Simulation summary

1H-WS₂ monolayer, free-standing, with one top-side S point vacancy and one Na atom, landing site when arriving from above by r²SCAN+rVV10 → shortest Na-S distance 3.13 Å